First-principles data

[the bands' velocities (r2SCAN, with PBEsol's spin-orbit correction)] monoclinic Ti4TaC4 [C2/m], spin-orbit: if heavy: plasma energy in r2SCAN, with any correction for spin-orbit coupling = 3.19 eV
[the bands' velocities (r2SCAN, with PBEsol's spin-orbit correction)] orthorhombic Lu2ZnN [Cmcm]: plasma energy in r2SCAN, with any correction for spin-orbit coupling = 3.07 eV
[the bands' velocities (r2SCAN, with PBEsol's spin-orbit correction)] rock salt hafnium(III) nitride: plasma energy in r2SCAN, with any correction for spin-orbit coupling = 9.18 eV
[the bands' velocities (r2SCAN, with PBEsol's spin-orbit correction)] TaW3 [Fm-3m]: plasma energy in r2SCAN, with any correction for spin-orbit coupling = 6.60 eV
[the bands' velocities (r2SCAN, with PBEsol's spin-orbit correction)] cubic ordered W0.75Mo0.25 [Fm-3m]: plasma energy in r2SCAN, with any correction for spin-orbit coupling = 6.55 eV
[the bands' velocities (r2SCAN, with PBEsol's spin-orbit correction)] Zr2PbSi3 [Pmmn]: plasma energy in r2SCAN, with any correction for spin-orbit coupling = 2.98 eV